Simulation summary

At the r²SCAN+rVV10 level, a free-standing (100) film of 8 cation layers cut from tetragonal (P42/nmc) ZrO2 (indexed on a 3.6 × 3.6 × 5.2 Å cell, with 3 HCl taken up on each face per 37 Å² cell) (remark: not checked against measurements; rough, as the bare film leaves this phase) shows an energy change from the bare film (per HCl taken up, negative if favorable) of -1.487 eV. According to r²SCAN on r²SCAN+rVV10 geometries, a free-standing (011) film of 8 cation layers cut from polar orthorhombic (Pca21) Hf0.5Zr0.5O2 (polar axis c, Hf and Zr in alternate planes, with 4 H2O taken up on each face and 1 × (H⁺ taken off on the positive face and H⁺ added on the negative face) per 37 Å² cell) (remark: not checked against measurements; rough, as the bare film leaves this phase) has an energy change from the bare film (per cell, taking up H2O, negative if favorable) of -8.703 eV.